{"formula": "Al4Se3S", "sg": "Cm, monoclinic", "xc": "LDA", "remark": "doubtful", "CBM effective mass [m0]": 0.40}
{"formula": "HgCdPCl", "sg": "Pmm2, orthorhombic", "case": "under biaxial strain of -1.2% in the (010) plane", "xc": "PBE+D3(BJ)", "CBM effective mass [m0]": 0.17}
{"formula": "indium selenide (InSe)", "case": "atomically thin sheet, uniaxial Δa/a0 = +4%, with a the shortest lattice vector", "xc": "rSCAN", "CBM effective mass [m0]": 0.33}
{"formula": "SnZr2GeO8", "sg": "Cmm2, orthorhombic", "xc": "TPSS", "CBM effective mass [m0]": 0.61}
{"formula": "barium lanthanum aluminum oxide (BaLaAlO4)", "sg": "I4mm, tetragonal", "xc": "GGA-PBEsol", "CBM effective mass [m0]": 0.60}
{"formula": "GeSi7C8", "sg": "P3m1, trigonal", "case": "uniaxial [0001] strain of +2%, laterally clamped", "xc": "r²SCAN", "remark": "doubtful: the result may have an error that comes from the set-up or the analysis", "CBM effective mass [m0]": 0.36}
{"formula": "magnesium lanthanum indium oxide (MgLaInO4)", "sg": "I4mm, tetragonal", "xc": "r²SCAN", "CBM effective mass [m0]": 0.32}
{"formula": "Ge3SiO8", "sg": "Immm, orthorhombic", "case": "-2.4% axial strain in the [100] direction", "xc": "LDA", "CBM effective mass [m0]": 0.33}
{"formula": "Ga8P5As3", "sg": "Pm, monoclinic", "xc": "GLLB-SC", "CBM effective mass [m0]": 0.18}
{"formula": "SnSiO4", "sg": "F-43m, cubic", "xc": "PW91", "CBM effective mass [m0]": 0.49}
{"formula": "Mg4CdO5", "sg": "I4/m", "xc": "PBE+D3(BJ)", "CBM effective mass [m0]": 0.29}
{"formula": "indium gallium sulfide (InGaS2)", "sg": "P6_3mc, hexagonal", "xc": "r²SCAN+D3(BJ)", "CBM effective mass [m0]": 0.20}
{"formula": "InGa3Al2N6", "sg": "P3m1", "case": "+1.2% biaxial strain in the (0001) plane", "xc": "GGA-PBE", "CBM effective mass [m0]": 0.18}
{"formula": "magnesium zinc oxide (Mg3ZnO4)", "sg": "Cmmm, orthorhombic", "xc": "WC", "CBM effective mass [m0]": 0.29}
{"formula": "Al3Ga2BN6", "sg": "Cm, monoclinic", "xc": "GGA-PBEsol", "CBM effective mass [m0]": 0.32}
{"formula": "Ga4P3As", "sg": "Amm2, orthorhombic", "case": "under 1.5 GPa pressure", "xc": "r²SCAN", "CBM effective mass [m0]": 0.36}
{"formula": "AlBN2", "sg": "P-4m2, tetragonal", "case": "under biaxial strain of +1% in the (100) plane", "xc": "GGA-PBE", "CBM effective mass [m0]": 0.42}
{"formula": "gallium aluminum indium phosphide (GaAlInP3)", "sg": "P3m1, trigonal", "xc": "WC", "CBM effective mass [m0]": 0.12}
{"formula": "barium bismuth vanadium oxide (Ba2BiVO6)", "sg": "I4/m, tetragonal", "xc": "GGA-PBEsol", "remark": "doubtful", "CBM effective mass [m0]": 2.10}
{"formula": "zinc titanium tin oxide (Zn2TiSnO6)", "sg": "R3, rhombohedral", "case": "+0.5% axial strain in the [0001] direction", "xc": "vdW-DF2", "CBM effective mass [m0]": 1.28}
{"formula": "magnesium tin oxide (MgSn5O6)", "sg": "P4mm, tetragonal", "xc": "LDA", "CBM effective mass [m0]": 0.40}
{"formula": "HfSiO4", "sg": "R-3m, rhombohedral", "case": "under biaxial strain of -1.5% in the (0001) plane", "xc": "r²SCAN", "CBM effective mass [m0]": 0.66}
{"formula": "Zn8S5Se3", "sg": "P3m1", "xc": "PBE+D3(BJ)", "CBM effective mass [m0]": 0.15}
{"formula": "Zn2SnSiO6", "sg": "R3", "case": "+3% biaxial strain in the (0001) plane, other dimensions held", "xc": "optB88-vdW", "CBM effective mass [m0]": 0.22}
{"formula": "tungsten molybdenum selenide (WMoSe4)", "sg": "C2/m, monoclinic", "case": "uniaxial [010] strain of -4.5%, laterally clamped", "xc": "optB88-vdW", "remark": "doubtful", "CBM effective mass [m0]": 0.45}
{"formula": "tungsten chromium oxide (WCr3O12)", "sg": "Pm, monoclinic", "xc": "rev-vdW-DF2", "CBM effective mass [m0]": 1.75}
{"formula": "WMo3S8", "sg": "Cmcm", "xc": "GFN1-xTB (tight binding)", "remark": "doubtful: it relaxed to a cell whose proportions differ from the given one's by over 8%", "CBM effective mass [m0]": 0.79}
{"formula": "2H-AlCuO2", "xc": "GGA-PBE", "CBM effective mass [m0]": 0.68}
{"formula": "Sn3GeSe4", "sg": "Pm, monoclinic", "case": "(001)-plane biaxial strain: +1%, cell clamped out of plane", "xc": "rev-vdW-DF2", "CBM effective mass [m0]": 0.22}
{"formula": "Zn2TiSiO6", "sg": "R3", "xc": "GGA-PBEsol", "remark": "doubtful", "CBM effective mass [m0]": 3.42}
{"formula": "barium gallium nitride (Ba6GaN5)", "sg": "P6_3/mcm, hexagonal", "xc": "PBEsol+D3", "remark": "doubtful: the gap is so narrow that the bands may be inverted", "CBM effective mass [m0]": 0.39}
{"formula": "AsSbCl3I3", "sg": "P3, trigonal", "xc": "RPBE+D3", "remark": "doubtful", "CBM effective mass [m0]": 0.76}